DFT results

compound, system, method, remark, specific resistance of one spin channel alone (spin up) [fΩ m²], specific resistance of one spin channel alone (spin down) [fΩ m²]
Co at the Σ5 [001] symmetric tilt grain boundary with (310) boundary plane in fcc Cu, "substituting for Cu, 2.47 solute atoms per nm²", r2SCAN + Landauer transport, this method missed its lab check on pure metals' clean boundaries; the functionals differ widely on the added resistance; what a magnetic solute adds depends strongly on the functional; may not be converged, 0.298, 0.337
CsCl-type RuAl(110)–O–CsCl-type RuAl(110) junction with 7.9 O atoms per nm², "listed from the bottom up, close-packed rows parallel", LDA + Landauer transport, the same calculation in r2SCAN missed its lab check on sharp joins of pure metals; an idealized interface; its magnetic state is unsure, 3.74, 3.74